Calculated properties

[LAK on r2SCAN geometries] non-crystalline Ga2O3, O atom (bonded to 3 Ga; 3.26 Å from the defect) at an O vacancy (charge 0; the missing O was bonded to 3 Ga; nearest metals Ga at 1.4 Å, Ga at 1.7 Å, Ga at 2.3 Å, Ga at 3.0 Å and Ga at 3.6 Å) (remark: such values missed their lab check; a learned potential made the glass): C_Q (e²qQ/h) of ¹⁷O = 5.84 MHz
[HSE06 on r2SCAN geometries] amorphous In-Ga-Zn oxide (In:Ga:Zn = 10:1:1), O atom (bonded to 2 In and 1 Zn; 3.05 Å from the defect) at an O vacancy holding two H (charge +2; as one H on metal and a hydroxyl; the missing O was bonded to 3 In and 1 Ga; nearest metals Ga at 1.8 Å, In at 2.2 Å, In at 2.5 Å, In at 2.8 Å and In at 3.6 Å) (remark: such values missed their lab check; a learned potential made the glass; includes a lasting rearrangement of the glass): C_Q (e²qQ/h) of ¹⁷O = 3.78 MHz
[LAK on r2SCAN geometries] amorphous InZnO_x (In/Zn = 1/1), O atom (bonded to 2 In and 2 Zn; 3.34 Å from the defect) at interstitial H (charge -1; as H on metal; nearest metals In at 1.8 Å, In at 1.9 Å, Zn at 2.9 Å, Zn at 3.0 Å and Zn at 3.2 Å) (remark: such values missed their lab check; a learned potential made the glass; usually not the lowest form at this charge): C_Q (e²qQ/h) of ¹⁷O = 3.19 MHz
[LAK on r2SCAN geometries] amorphous GaZnO_x (Ga/Zn = 1/1), O atom (bonded to 1 Ga and 2 Zn at 1.82 to 1.92 Å), defect-free, melt-quenched sample 5 (remark: such values missed their lab check; a learned potential made the glass): C_Q (e²qQ/h) of ¹⁷O = 4.89 MHz
[HSE06 on r2SCAN geometries] amorphous In-Ga-Zn oxide (In:Ga:Zn = 1:3:6), O atom (bonded to 2 Ga and 1 Zn; 4.00 Å from the defect) at an O vacancy holding one H (charge +1; as H on metal; the missing O was bonded to 1 Ga and 3 Zn; nearest metals Zn at 1.6 Å, Ga at 2.3 Å, Zn at 2.5 Å, Ga at 3.0 Å and Zn at 3.2 Å) (remark: such values missed their lab check; a learned potential made the glass): C_Q (e²qQ/h) of ¹⁷O = 5.49 MHz
[HSE06 on r2SCAN geometries] amorphous In-Ga oxide (In:Ga = 1:1), O atom (bonded to 2 In and 1 Ga; 3.12 Å from the defect) at an O vacancy holding one H (charge +1; as H on metal; the missing O was bonded to 3 In and 1 Ga; nearest metals In at 2.5 Å, In at 2.5 Å, In at 2.7 Å, Ga at 2.7 Å and In at 3.0 Å) (remark: such values missed their lab check; a learned potential made the glass; includes a lasting rearrangement of the glass; the sign means little, as η is near 1): C_Q (e²qQ/h) of ¹⁷O = 4.55 MHz
[LAK on r2SCAN geometries] amorphous In-Ga oxide (In:Ga = 2:1), O atom (bonded to 4 In; 2.99 Å from the defect) at interstitial H (charge -1; as H on metal; nearest metals Ga at 1.6 Å, In at 2.1 Å, In at 2.6 Å, In at 3.2 Å and In at 3.5 Å) (remark: such values missed their lab check; a learned potential made the glass; usually not the lowest form at this charge): C_Q (e²qQ/h) of ¹⁷O = -2.10 MHz
[LAK on r2SCAN geometries] amorphous In-Ga oxide (In:Ga = 3:1), O atom (bonded to 2 In and 2 Ga at 1.97 to 2.33 Å), defect-free, quenched sample 6 (remark: such values missed their lab check; a learned potential made the glass): C_Q (e²qQ/h) of ¹⁷O = 0.96 MHz
[HSE06 on r2SCAN geometries] a-In–Ga–Zn–O with cation ratio In:Ga:Zn = 1:4:1, O atom (bonded to 1 Ga and 2 Zn; 2.65 Å from the defect) at interstitial H (charge -1; as H on metal; nearest metals Zn at 1.7 Å, Zn at 1.7 Å, Ga at 2.6 Å, Ga at 3.1 Å and In at 3.3 Å) (remark: such values missed their lab check; a learned potential made the glass; usually not the lowest form at this charge): C_Q (e²qQ/h) of ¹⁷O = -4.81 MHz
[r2SCAN] a-In–Ga–Zn–O with cation ratio In:Ga:Zn = 2:1:3, O atom (bonded to 1 In, 1 Ga and 1 Zn; 3.07 Å from the defect) at an O vacancy holding two H (charge 0; as two H on metals; the missing O was bonded to 1 Ga and 3 Zn; nearest metals Zn at 1.9 Å, Zn at 2.0 Å, Zn at 2.5 Å, Ga at 3.2 Å and Zn at 3.3 Å) (remark: such values missed their lab check; a learned potential made the glass): C_Q (e²qQ/h) of ¹⁷O = 5.71 MHz, η (EFG) = 0.27
[r2SCAN] amorphous GaZnO_x (Ga/Zn = 1/5), O atom (bonded to 2 Ga and 1 Zn; 3.09 Å from the defect) at interstitial H (charge +1; as a hydroxyl; nearest metals Ga at 2.5 Å, Zn at 2.6 Å, Zn at 2.9 Å, Zn at 2.9 Å and Zn at 3.0 Å) (remark: such values missed their lab check; a learned potential made the glass): C_Q (e²qQ/h) of ¹⁷O = 4.62 MHz, η (EFG) = 0.49
[HSE06 on r2SCAN geometries] amorphous GaZnO_x (Ga/Zn = 2/1), O atom (bonded to 2 Ga and 1 Zn; 3.53 Å from the defect) at an O vacancy holding one H (charge +1; as H on metal; the missing O was bonded to 2 Ga and 1 Zn; nearest metals Ga at 2.1 Å, Zn at 2.4 Å, Ga at 2.5 Å, Ga at 2.6 Å and Zn at 3.2 Å) (remark: such values missed their lab check; a learned potential made the glass): C_Q (e²qQ/h) of ¹⁷O = 6.79 MHz